Task: estimate the GGA-PBEsol result for FeNbF6 [Fm-3m] (+0.5% biaxial strain in the (001) plane).
Answer: density 3.397 g/cm³, mean distance to the nearest neighbour 1.974 Å, shortest distance from Fe to its first shell of neighbours 2.020 Å, longest distance from Fe to its first shell of neighbours 2.045 Å and strain normal to the (001) plane -0.200 %

Task: estimate the HSE06+D3 result for Al3As3Si3Se2S [P31m].
Answer: density 3.376 g/cm³, mean distance to the nearest neighbour 2.362 Å, lattice constant a 6.371 Å, lattice constant c 8.115 Å, mean distance from S to its 3 nearest neighbours 2.300 Å and mean distance from Se to its 3 nearest neighbours 2.426 Å

Q: What does r²SCAN give for Zr2Sn [Cmmm]?
A: The density is 7.480 g/cm³, the mean distance to the nearest neighbour is 3.037 Å, the lattice constant a is 4.523 Å, the lattice constant b is 14.55 Å, the lattice constant c is 4.063 Å and the mean distance from the Zr site to its 12 nearest neighbours is 3.172 Å.

Q: What does r²SCAN give for the Mg-Hf-In compound MgHf₂In [Fm3̄m]?
A: The density is 9.807 g/cm³, the mean distance to the nearest neighbour is 3.010 Å, the lattice constant a is 6.952 Å and the mean distance from the Hf site to its 8 nearest neighbours is 3.010 Å.

Task: estimate the rVV10 result for Sn3Ge2Te10 [P-3m1].
Answer: density 6.243 g/cm³, mean distance to the nearest neighbour 3.061 Å, lattice constant a 4.422 Å and mean distance from the Te site to its first shell of neighbours 3.096 Å

Task: estimate the HSE06 result for the zirconium titanium hafnium oxide ZrTi₂HfO₈ [Cmmm].
Answer: density 5.976 g/cm³, mean distance to the nearest neighbour 1.982 Å, lattice constant a 6.613 Å, lattice constant b 6.686 Å, lattice constant c 6.202 Å and mean distance from the Hf site to its 6 nearest neighbours 2.063 Å

Task: estimate the r²SCAN result for the strontium iridium arsenide SrIr₂As₂ [I4/mmm].
Answer: density 10.24 g/cm³, mean distance to the nearest neighbour 2.632 Å, lattice constant a 4.052 Å, lattice constant c 12.28 Å and mean distance from the Ir site to its 4 nearest neighbours 2.460 Å

Q: What does r²SCAN give for the yttrium indium sulfide YInS₃ [R3c]?
A: The density is 4.160 g/cm³, the mean distance to the nearest neighbour is 2.597 Å, the lattice constant a is 6.776 Å, the lattice constant c is 18.06 Å and the mean distance from S to its 4 nearest neighbours is 2.701 Å.

Q: What does r²SCAN give for Nb2V2GeSi [P4mm]?
A: The density is 7.170 g/cm³, the mean distance to the nearest neighbour is 2.566 Å, the lattice constant a is 3.566 Å, the lattice constant c is 7.075 Å and the mean distance from the V site to its 8 nearest neighbours is 2.535 Å.

Q: What does r²SCAN give for ScPdP [F-43m]?
A: The density is 5.695 g/cm³, the mean distance to the nearest neighbour is 2.585 Å, the lattice constant a is 5.969 Å and the mean distance from the P site to its 4 nearest neighbours is 2.585 Å.

Q: What does r²SCAN give for the palladium indium antimonide PdInSb [P3m1]?
A: The density is 8.499 g/cm³, the mean distance to the nearest neighbour is 2.712 Å, the lattice constant a is 3.570 Å, the lattice constant c is 6.070 Å and the mean distance from the Pd site to its 6 nearest neighbours is 2.726 Å.

Task: estimate the rVV10 result for the gallium arsenide GaAs [P4/nmm].
Answer: density 5.395 g/cm³, mean distance to the nearest neighbour 2.639 Å, lattice constant a 4.252 Å, lattice constant c 4.924 Å and mean distance from the Ga site to its 4 nearest neighbours 2.639 Å
Experiment gives GaAs (F-43m) a density of 5.34 g/cm³ (single crystal).

Task: estimate the r²SCAN result for the Zr-Cu-Ga compound Zr₃Cu₄Ga₂ [P6̄2m].
Answer: density 7.713 g/cm³, mean distance to the nearest neighbour 2.544 Å, lattice constant a 6.474 Å, lattice constant c 3.958 Å and mean distance from the Ga site to its 9 nearest neighbours 2.706 Å

Q: What does HSE06 give for HgAlSeI [P3m1]?
A: The density is 5.117 g/cm³, the mean distance to the nearest neighbour is 2.818 Å, the lattice constant a is 3.896 Å, the lattice constant c is 10.70 Å and the mean distance from the Se site to its 3 nearest neighbours is 2.478 Å.

Q: What does GGA-PBEsol give for SO₂ [Ima2]?
A: The density is 1.484 g/cm³, the mean distance to the nearest neighbour is 1.451 Å, the lattice constant a is 8.184 Å, the lattice constant b is 14.96 Å, the lattice constant c is 4.682 Å and the mean distance from the S site to its first shell of neighbours is 2.191 Å.
As measured, SO2 (phase not stated) has a density of 1.928 g/cm³ (82 K).

Q: What does r²SCAN give for the indium gallium aluminum phosphide In₄GaAl₃P₈ [P4̄m2]?
A: The density is 3.879 g/cm³, the mean distance to the nearest neighbour is 2.426 Å, the lattice constant a is 4.014 Å, the lattice constant c is 22.78 Å and the mean distance from the P site to its 4 nearest neighbours is 2.463 Å.

Task: estimate the GGA-PBEsol result for Zn₂AsBr [P4̄m2].
Answer: density 4.880 g/cm³, mean distance to the nearest neighbour 2.444 Å, lattice constant a 4.172 Å, lattice constant c 5.582 Å and mean distance from the As site to its 4 nearest neighbours 2.367 Å

Task: estimate the r2SCAN+D3(BJ) result for the tin sulfide SnS₂ [Fd3̄m].
Answer: density 4.375 g/cm³, mean distance to the nearest neighbour 2.568 Å, lattice constant a 10.35 Å and shortest distance from Sn to another atom 2.568 Å
In experiments on SnS2 (berndtite, P-3m1), the density is 4.5 g/cm³ (synthetic).

Task: estimate the r²SCAN result for the Li-Zr-Ru-Bi compound LiZrRuBi [F4̄3m].
Answer: density 9.700 g/cm³, mean distance to the nearest neighbour 2.831 Å, lattice constant a 6.539 Å and mean distance from the Bi site to its 8 nearest neighbours 2.831 Å

Task: estimate the HSE06 result for the calcium tin oxide Ca₂SnO₄ [Cmce].
Answer: density 4.606 g/cm³, mean distance to the nearest neighbour 2.092 Å, lattice constant a 5.619 Å, lattice constant b 11.77 Å, lattice constant c 5.732 Å and mean distance from the Ca site to its 8 nearest neighbours 2.632 Å

Task: estimate the r²SCAN result for the Pd-In compound Pd₃In [Pm3̄m].
Answer: density 11.27 g/cm³, mean distance to the nearest neighbour 2.828 Å, lattice constant a 3.999 Å and mean distance from the In site to its 12 nearest neighbours 2.828 Å

Task: estimate the r²SCAN result for NiAu2AgIn [P3m1].
Answer: density 12.25 g/cm³, mean distance to the nearest neighbour 2.658 Å, lattice constant a 4.366 Å, lattice constant c 5.545 Å and mean distance from the Ni site to its 11 nearest neighbours 2.781 Å

Task: estimate the r²SCAN result for Nb2GaAl3 [R-3m].
Answer: density 5.971 g/cm³, mean distance to the nearest neighbour 2.682 Å, lattice constant a 5.128 Å, lattice constant c 12.32 Å and mean distance from the Nb site to its 16 nearest neighbours 3.021 Å

Task: estimate the r²SCAN result for the cesium silver oxide CsAgO₂ [C2/c].
Answer: density 4.609 g/cm³, mean distance to the nearest neighbour 2.255 Å, lattice constant a 7.148 Å, lattice constant b 9.880 Å, lattice constant c 5.826 Å and β of the conventional cell 107.2 °